DFT results

When ZrRuAu2 (P4/mmm, No. 123) is calculated with PET-OMat-S (machine-learned potential), the min. optical phonon freq. at Γ (imag. as negative) is 87.53 cm^-1. We ran rVV10 on AsNS2F6 (C2/m, No. 12) (at a pressure of 0.5 GPa) and found that its min. optical phonon freq. at Γ (imag. as negative) is 57.72 cm^-1.